DFT results

Bi2CoMnO6 (space group R3) by HSE06 → ΔHf -1.33 eV per atom